According to PBEsol, aluminum on hafnium's site in a stack of monoclinic HfO2(010) sandwiched between TiN(001) electrodes (within the monoclinic HfO2 layer, d = 3.3 Å from the electrode's outermost plane, interface 1, 7 O neighbours, 9.4×10¹³ cm^-2) (remark: one site in one model; not checked against measurements) has a formation energy at the electrode's Fermi level (against fcc Al and hcp Hf) of 1.44 eV.
According to PBEsol, H_O in the TiN(001)/m-ZrO2(010)/TiN(001) stack with 5.5 excess O per nm² (interface 1, 2.0 Å from the electrode's outermost plane, site bonded to 1 Ti and 2 Zr, 9.2×10¹³ /cm²) (remark: one site in one model; the defect moves or rebonds away from this site; includes another atom's leaving its site; includes a wider rearrangement of the stack; not checked against measurements) has a formation energy at the electrode's Fermi level (against H2 molecules and O2 molecules) of 1.09 eV.
At the HSE06 level, interstitial H in a stack of monoclinic HfO2(010) between W(110) electrodes (3.8 Å inside the electrode from interface 1, 9.4×10¹³ per cm²) (remark: one site in one model; not checked against measurements) shows a formation energy at the electrode's Fermi level (against H2 molecules) of 0.78 eV.
At the r2SCAN level, oxygen vacancy defect in an amorphous HfO2 capacitor with top and bottom TaN(001) electrodes and 4.8 more oxygen atoms per nm² (interface 1, 2.0 Å from the electrode's outermost plane, site bonded to 2 Hf and 1 Ta, 8.0×10¹³ /cm²) (remark: one site in one model; includes another atom's leaving its site; only metastable here; not checked against measurements) shows a formation energy at the electrode's Fermi level (against O2 molecules) of 4.79 eV, a scavenging energy to move this site's O into the electrode (negative if favourable) (in a vacancy of N that the electrode already has) of 2.88 eV and an energy to move this site's O to the nearer interface (negative if favourable) of 1.32 eV.
At the r2SCAN level, an O vacancy in a stack of orthorhombic Hf0.5Zr0.5O2 between TiN(111) electrodes (orthorhombic Hf0.5Zr0.5O2 side of interface 1, 4.4 Å from the outer electrode plane, site with 2 Hf and 1 Zr nearest neighbors, sheet density 6.3×10¹³ cm⁻²) (remark: one site in one model; far spins add noise; not checked against measurements) shows a formation energy at the electrode's Fermi level (against O2 molecules) of 6.08 eV, a scavenging energy to move this site's O into the electrode (negative if favourable) (between the electrode's inner atoms) of 7.23 eV, a scavenging energy to move this site's O into the electrode (negative if favourable) (in a vacancy of N that the electrode already has) of 1.22 eV and an energy to move this site's O to the nearer interface (negative if favourable) of 0.24 eV.
At the LAK level, C on O's site in a stack of amorphous Al2O3 between Mo(110) electrodes with 6.2 more O per nm² (8.9 Å from the electrode's outer plane at interface 1, in the amorphous Al2O3, at a site bonded to 3 Al, 8.9×10¹³ per cm²) (remark: one site in one model; a lone defect's would differ; not checked against measurements) shows a formation energy at the electrode's Fermi level (against graphite and O2 molecules) of 8.03 eV.
At the LAK level, an O vacancy in a stack of amorphous HfO2 sandwiched between Ti3AlC(001) electrodes (amorphous HfO2 region, 3.8 Å away from the last atomic plane of the electrode at interface 1, bonded to 4×Hf, 7.2×10¹³ cm⁻²) (remark: one site in one model; not checked against measurements) shows a formation energy at the electrode's Fermi level (against O2 molecules) of 6.45 eV, a scavenging energy to move this site's O into the electrode (negative if favourable) (between the electrode's inner atoms) of 2.38 eV, a scavenging energy to move this site's O into the electrode (negative if favourable) (in a vacancy of C that the electrode already has) of 0.99 eV and an energy to move this site's O to the nearer interface (negative if favourable) of 1.74 eV.
At the HSE06 level, oxygen vacancy defect in an amorphous Al2O3 capacitor with top and bottom TiN(001) electrodes and 5.2 more oxygen atoms per nm² (amorphous Al2O3 region, 5.9 Å away from the last atomic plane of the electrode at interface 1, bonded to 3×Al, 8.6×10¹³ cm⁻²) (remark: one site in one model; includes a wider rearrangement of the stack; a lone defect's would differ; not checked against measurements) shows a formation energy at the electrode's Fermi level (against O2 molecules) of 5.15 eV, a scavenging energy to move this site's O into the electrode (negative if favourable) (between the electrode's inner atoms) of 6.88 eV, a scavenging energy to move this site's O into the electrode (negative if favourable) (in a vacancy of N that the electrode already has) of 0.69 eV and an energy to move this site's O to the nearer interface (negative if favourable) of 3.14 eV.
According to HSE06, Al on Mo's site in a stack of monoclinic HfO2(010) between Mo(110) electrodes (electrode surface layer at interface 1, local coordination 10×Mo + 1×O, areal concentration 9.4×10¹³ cm⁻²) (remark: one site in one model; a hybrid's energy for a metal is a doubtful reference; not checked against measurements) has a formation energy at the electrode's Fermi level (against fcc Al and bcc Mo) of -1.11 eV.
At the HSE06 level, oxygen vacancy defect in an amorphous SiO2 capacitor with top and bottom TiN(001) electrodes and 1.7 more oxygen atoms per nm² (amorphous SiO2 region, 8.3 Å away from the last atomic plane of the electrode at interface 2, bonded to 2×Si, 8.6×10¹³ cm⁻²) (remark: one site in one model; not checked against measurements) shows a formation energy at the electrode's Fermi level (against O2 molecules) of 6.37 eV, a scavenging energy to move this site's O into the electrode (negative if favourable) (on an inner site of the electrode's N, which is pushed towards the interface or into it) of 4.80 eV, a scavenging energy to move this site's O into the electrode (negative if favourable) (in a vacancy of N that the electrode already has) of 2.23 eV and an energy to move this site's O to the nearer interface (negative if favourable) of 2.13 eV.